1. delta-Ni$_3$Nb, ε$_{biax}$ = +2.4% in the (010) plane, all other strains zero: AM05 density of states within about 0.2 eV of the Fermi energy 0.680 states/eV per atom